First-principles data

With PBE+D3, we obtain for a neutral Al vacancy defect (site 3 of 4) in rhombohedral AlInP2 in R3m, rhombohedral (relative to the pure elements, supercell of 48 atoms) (remark: doubtful: it includes the strain energy of another functional's geometry) a defect formation enthalpy ΔHf of 4.95 eV.

Calculations on a neutral As antisite on the Sn site in rhombohedral SnZnAsSb in R3m, rhombohedral (relative to the pure elements, supercell of 28 atoms) with PBE (remark: doubtful: it includes the strain energy of another functional's geometry) yield a defect formation enthalpy ΔHf of 0.47 eV.

With PET-MAD-S 1.6 (machine-learned potential), we obtain for a neutral C vacancy in TiGeCSi in P3m1 (36-atom cell, from the pure elements) a defect formation enthalpy ΔHf of 0.29 eV.

With r2SCAN+rVV10, we obtain for a neutral native O interstitial in monoclinic Zn3Cd2MgO6 in Cm, monoclinic (relative to the pure elements, supercell of 36 atoms) a defect formation enthalpy ΔHf of 0.71 eV.

Calculations on a neutral S vacancy (next to 4 Mg and 2 Zn) in Mg3Zn2S5 in I4/mmm (50-atom cell, from the pure elements) with PBEsol yield a defect formation enthalpy ΔHf of 2.89 eV.

Calculations on a neutral F interstitial in orthorhombic Ga3Sb2As in Imm2, orthorhombic (relative to the pure elements, supercell of 30 atoms) with SevenNet-l3i5 (machine-learned potential) yield a defect formation enthalpy ΔHf of -2.21 eV.

With LDA, we obtain for a neutral Fe antisite on the Hf site (13-fold site) in hexagonal Ga2FeHf6 in P-62m, hexagonal (relative to the pure elements, supercell of 27 atoms) (remark: doubtful: it includes the strain energy of another functional's geometry) a defect formation enthalpy ΔHf of 1.71 eV.

With PBEsol, we obtain for a neutral Pt vacancy defect in trigonal PtK2C2 in P-3m1, trigonal (relative to the pure elements, supercell of 30 atoms) a defect formation enthalpy ΔHf of 2.02 eV.

With SevenNet-l3i5+D3(BJ) (machine-learned potential), we obtain for a neutral P vacancy defect in rhombohedral boron subphosphide (B6P) in R-3m, rhombohedral (28-atom supercell, P-rich conditions) a defect formation enthalpy ΔHf of 6.34 eV.

With PBE, we obtain for a neutral F interstitial in SnSi4Ge5 in I-4m2 (30-atom cell, from the pure elements) a defect formation enthalpy ΔHf of -1.79 eV.

With r²SCAN, we obtain for a neutral Hf vacancy defect (next to 2 Hf, 10 Si and 2 Ta) in orthorhombic TaHf3Si8 in C222, orthorhombic (relative to the pure elements, supercell of 24 atoms) a defect formation enthalpy ΔHf of 4.22 eV.

Calculations on a neutral Hf vacancy defect in trigonal PtHfSe2Te2 in P3m1, trigonal (relative to the pure elements, supercell of 24 atoms) with LDA (remark: doubtful: it includes the strain energy of another functional's geometry) yield a defect formation enthalpy ΔHf of 4.57 eV.

With PBE, we obtain for a neutral Sr vacancy defect in tetragonal SnHfSr2O6 in I4/m, tetragonal (relative to the pure elements, supercell of 30 atoms) (remark: doubtful: it includes the strain energy of another functional's geometry) a defect formation enthalpy ΔHf of 8.74 eV.

Calculations on a neutral Hf antisite on the Ge site (site 2 of 2) in monoclinic ZrHfGe2O8 in C2, monoclinic (relative to the pure elements, supercell of 24 atoms) with LAK (remark: doubtful: it includes the strain energy of another functional's geometry) yield a defect formation enthalpy ΔHf of -5.23 eV.

Calculations on a neutral Sb vacancy defect (next to 4 In) in trigonal GaIn2Sb3 in P3m1, trigonal (relative to the pure elements, supercell of 24 atoms) with PBEsol yield a defect formation enthalpy ΔHf of 2.04 eV.

Calculations on a neutral N vacancy defect in willemite-II trisilicon tetranitride (28-atom supercell, Si-rich conditions) with PBEsol yield a defect formation enthalpy ΔHf of 3.37 eV.